DFT results

Zr2FeZn intermetallic in P4/mmm, no. 123 | PBEsol | N(E) within ~0.4 eV of EF 0.747 states/eV per atom | spin polarization ratio near the Fermi energy 15.11 % | largest local spin magnetic moment μ_spin 0.794 μB
MnFe intermetallic in Pm-3m, no. 221 | OFR2 | N(E) within ~0.4 eV of EF 1.266 states/eV per atom | spin polarization ratio near the Fermi energy 65.79 % | largest local spin magnetic moment μ_spin 1.905 μB
Ru3Ir intermetallic in P63/mmc, no. 194 | r2SCAN | N(E) within ~0.4 eV of EF 0.826 states/eV per atom
tantalum aluminum silicide TaAlSi in Pmn21, no. 31, superlattice with 2/2 periodicity | HSE06 | N(E) within ~0.4 eV of EF 0.227 states/eV per atom
BaPt2Cu2Au intermetallic in Cccm, no. 66 | AM05 | N(E) within ~0.4 eV of EF 0.424 states/eV per atom
lanthanum scandium silicide LaSc2Si in Cmcm, no. 63 | HISS | N(E) within ~0.4 eV of EF 0.855 states/eV per atom
potassium iron oxide KFeO3 in Pm-3m, no. 221 | BLYP | N(E) within ~0.4 eV of EF 0.427 states/eV per atom | spin polarization ratio near the Fermi energy -42.80 % | largest local spin magnetic moment μ_spin 2.478 μB
FeCoPt6 intermetallic in R-3m, no. 166, superlattice with 2/2 periodicity | r2SCAN | N(E) within ~0.4 eV of EF 0.759 states/eV per atom | spin polarization ratio near the Fermi energy -16.10 % | largest local spin magnetic moment μ_spin 3.554 μB | orbital contribution to the magnetic moment of the most magnetic element 0.081 μB
InSnCu2 intermetallic in P-3m1, no. 164, superlattice with 2/2 periodicity | LDA | N(E) within ~0.4 eV of EF 0.349 states/eV per atom
RhCu4 in I4/m | MS2 (remark: doubtful: the average over energy may be far from the value at the Fermi level itself, and can even change the other way) | N(E) within ~0.4 eV of EF 0.650 states/eV per atom
Zr3Ti3Sn2 in P-6m2, 1 + 1 superlattice | optB88-vdW | N(E) within ~0.4 eV of EF 1.188 states/eV per atom
CoIr2PdGe4 in Pm | BLYP | N(E) within ~0.4 eV of EF 0.396 states/eV per atom
Ca4Cu3Ag3Ga2 intermetallic in R-3m, no. 166, superlattice with 1/1 periodicity | r²SCAN+SOC | N(E) within ~0.4 eV of EF 0.471 states/eV per atom
Li4CaPbP2H2 in C2/m, 2 + 2 superlattice | HSE06 | N(E) within ~0.4 eV of EF 0.060 states/eV per atom
tantalum molybdenum tungsten nitride Ta2MoWN2 in P21/m, no. 11, superlattice with 2/2 periodicity | PBEsol | N(E) within ~0.4 eV of EF 0.270 states/eV per atom
MgCo2Zn3Sn2 intermetallic in P3m1, no. 156 | PBEsol | N(E) within ~0.4 eV of EF 0.489 states/eV per atom